Simulation summary

* a-In–Ga–Zn–O with cation ratio In:Ga:Zn = 1:3:2, O atom (of a hydroxyl; neighbours Ga at 1.88 Å (which has 5 O), In at 2.59 Å (6 O); H at 0.968 Å; 0.97 Å from the defect) at interstitial H (charge +1; as a hydroxyl; nearest metals Ga at 2.4 Å, Zn at 2.6 Å, In at 3.0 Å, Ga at 3.1 Å and Zn at 3.3 Å): DFT (r2SCAN) (remark: not checked against measurements; a learned potential made the glass; without the cell's charged background, about 0.2 eV higher per unit of positive charge; with the core hole its sign may differ) initial-state O 1s core-level shift (CLS) from the mean O binding energy in the defect-free film 0.30 eV, defect-induced initial-state shift in the O 1s binding energy of the same atom 1.09 eV
* ordered AlSb0.75As0.25 in P-43m, Sn incorporated on the Al sublattice (SnAl), an ordered alloy, in the growth that favours it most, with chemical potentials relative to the elements of -0.01 eV for Sn and -0.48 eV for Al: r2SCAN+rVV10 with HSE06 band edges (remark: not checked against measurements) formation energy in the +1 charge state with the Fermi level at the valence band maximum -0.37 eV, formation energy in the -1 charge state with the Fermi level at the valence band maximum 2.65 eV, formation energy with the Fermi level at midgap 0.34 eV